Ru(PF2)(PF3)_ads on ruthenium (0001)
functional: optB88-vdW//rev-vdW-DF2
remark: the same calculation in rev-vdW-DF2 missed its lab check
formation energy ΔEf with respect to solid ruthenium and gaseous HF, PH3 and H2: -4.87 eV

single Zn atom on suspended single-layer 1H-WS2 with one V_S in the top face, adsorbed from below
functional: r2SCAN+rVV10
net Bader charge of Zn: 0.07 e
m_Hirshfeld(Zn): 0.00 μB
total spin moment of the cell: 0 μB
shortest Zn–S distance d_min: 3.35 Å

cleavage of the CuCl–PF3 bond in gas-phase CuCl(PF3)
functional: r2SCAN-D4//ωB97X-D3(BJ)
remark: not checked against measurements
ΔE_diss(0 K): 1.98 eV

InGaZnO4 (amorphous, quench rate = 270 K/ps), O atom (bonded to 2 In and 2 Ga; 2.81 Å from the defect) at interstitial H (charge +1; as a hydroxyl; nearest metals Zn at 2.5 Å, In at 2.8 Å, In at 2.8 Å, Ga at 3.0 Å and In at 3.1 Å)
functional: HSE06 on r2SCAN geometries
remark: such values missed their lab check; a learned potential made the glass
C_Q (e²qQ/h) of ¹⁷O: 3.54 MHz

the aqueous equilibrium C6H10N3O2⁺ ⇌ C6H9N3O2 + H⁺, ligand, in any protonation state: L-histidinate
functional: LC-ωPBE-D3(BJ)/SMD//B3LYP-D4 with no outer waters and a literature proton hydration energy
remark: the same calculation in ωB97M-V/SMD missed its lab check; the method's mean absolute error on like measurements is 3.8 log units
acid ionization constant (pK_a) at 25 °C: 7.6

amorphous In-Ga-Zn oxide (In:Ga:Zn = 4:1:1), In atom (bonded to 5 O at 2.04 to 2.33 Å), defect-free, quenched sample 4
functional: r2SCAN with semicore states
remark: such values missed their lab check, which had only other elements; a learned potential made the glass
¹¹⁵In C_Q: -324 MHz

wurtzite gallium nitride (P63mc, #186), point defect Re_Ga, M_tot = 1 μ_B at q = +3, M_tot = 2 μ_B at q = +2
functional: r2SCAN
generalised configuration coordinate offset ΔQ between the +3 and +2 charge states: 1.18 amu^½ Å
max. atomic displacement, +3/+2: 0.07 Å

Al substituting for Ti at the coincidence interface of C54 TiSi2(001) with Ta-terminated WC-type TaN(0001), one solute atom per 1.38 nm², matched at 7:19 surface cells, rotated by 4.2°, TaN strained by -1.2% and -1.8%, with a the shortest axis and c the longest
functional: r2SCAN
remark: this method missed its lab check; an idealized interface, with no sites tried inside the TaN; the host has moments that may be an artifact; the conductor would break within itself first
Rice-Wang ΔW_sep per solute, solute retained on the cleaved TiSi2 surface (< 0 embrittling): -0.25 eV
W_sep(segregated) − W_sep(clean) per unit area, solute on the TiSi2 fracture surface: -0.03 J m-2

missing O atom near the interface of amorphous Hf0.5Zr0.5O2 with amorphous SiO2, layer: amorphous Hf0.5Zr0.5O2, distance from interface 1: 2.7 Å, bonded atoms: 2 Hf + 1 Zr
functional: r2SCAN
remark: one site in one model; the glass itself may hold the carrier; includes a wider rearrangement of the stack; not converged with the cell's size; a lower structure may be missing; the same calculation in HSE06 missed its lab check
+2/0 CTL referenced to the VBM of amorphous Hf0.5Zr0.5O2: 3.80 eV

isolated system of one neutral rubidium atom and one neutral indium atom, lowest-energy state found, separate α and β spatial orbitals
functional: scalar-relativistic LDA
remark: unlike r2SCAN's
2M_S at R = 0.5 Å: 2

isolated system of one neutral scandium atom and one neutral arsenic atom, lowest potential curve found, separated-atom asymptote set to zero
functional: scalar-relativistic PBE0
remark: not checked against measurements
interaction energy at a separation of 0.25 Å: 7587.3 eV
interaction energy at a separation of 0.3 Å: 4926.4 eV
interaction energy at a separation of 0.35 Å: 3386.6 eV
interaction energy at a separation of 0.4 Å: 2427.9 eV
interaction energy at a separation of 0.45 Å: 1721.5 eV
interaction energy at a separation of 0.5 Å: 1228.8 eV

CCHCHCHC* → CCHCHCC* + H* on O-precovered Al/Ni-terminated NiAl(110) (8.5 O/nm²), in-plane cell area 0.94 nm²
functional: rev-vdW-DF2
remark: this method missed its lab check on clean surfaces' barriers; the surface itself rearranges; the layer rearranges into a higher form than its reference, and a lower one may exist
ΔETS relative to the clean surface (gas-phase reference for both): 1.08 eV